{"compound": "yttrium scandium aluminum oxide (YScAl2O6)", "space_group": "P2_1/c", "system": "under 2.5 GPa", "method": "GGA-PBEsol", "volume per atom [Å3/atom]": 11.1}